Within BSE on r²SCAN, Na3WN3 [Cc] is found to have a linear dichroism of the N K edge of 5.18 Mb and a depth of the N K edge's first peak under the conduction band by the Bethe-Salpeter equation of 0.7 eV.
MnZrO3 [R3c] was studied in HSE06, on the structure from r²SCAN+U, of the electrons alone, at long wavelengths, where its refractive index equals 2.082 and its birefringence equals 0.046.